First-principles data

Calculations on RhAs on AlN(000-1) with r2SCAN with HSE06 band edges (remark: this method failed its lab check) yield an electron barrier of 3.37 eV and a hole barrier of 2.23 eV.
Calculations on Fd-3m LaRh2(100) on I4/mmm Sr2ZnN2(001) with r2SCAN+rVV10 with HSE06 band edges (remark: this method failed a lab check: a barrier's change between two metals on one substrate) yield an electron barrier of 0.46 eV and a hole barrier of 1.16 eV.
Calculations on the silicon(110)/LaPb₃ interface with r2SCAN with HSE06 band edges (remark: this method failed its lab check) yield an electron barrier of 0.59 eV and a hole barrier of 0.53 eV.
With r2SCAN+rVV10 with HSE06 band edges, we obtain for W(110) on ZrO2(−111) (baddeleyite structure) an electron barrier of 1.49 eV.
With r2SCAN+rVV10 with HSE06 band edges, we obtain for P63/mmc Tl(0001) on Fm-3m BaS(100) (remark: this method failed a lab check: a barrier's change between two metals on one substrate) an electron barrier of 0.76 eV and a hole barrier of 2.31 eV.
Calculations on Fm-3m YSb(100) on R-3m NiBr2(0001) with r2SCAN+rVV10 with HSE06 band edges (remark: this method failed a lab check: a barrier's change between two metals on one substrate) yield an electron barrier of 1.04 eV and a hole barrier of 2.24 eV.
Calculations on the gallium antimonide (110)/TiIr interface with r2SCAN with HSE06 band edges (remark: this method failed its lab check) yield an electron barrier of 0.12 eV and a hole barrier of 0.41 eV.
With r2SCAN with hybrid band edges, we obtain for the amorphous Ti₀.₅Y₀.₅O₁.₀₇N₀.₄₆–germanium interface (remark: a learned potential made the glass; this method failed its lab check) an electron barrier of 1.512 eV and a hole barrier of 1.881 eV.